[r2SCAN+rVV10] amorphous Si3N4 film surface with NH2 and NH site densities of 4.3 and 4.3 nm⁻², respectively, reaction N-H* + Mo(C6H6)2 → N-Mo(C6H6)(C6H6·H)*, 1.16 nm² surface unit cell (remark: this method missed its lab check on barriers; a lower path may exist; a structure isn't fully relaxed; an approximate top, which may be no true saddle; its edge-sharing tetrahedra may be unusually reactive; one patch of a glass that a learned potential made; the slab has a lower form): transition-state energy (relative to the separated reactants) = 0.99 eV